Computed values

CuAu-I Ga0.5Al0.5As, K interstitial (K_i), alloy with ordered site occupancies by HSE06 → distance from the K atom to its nearest neighbour, Ga (charge +1) 2.71 Å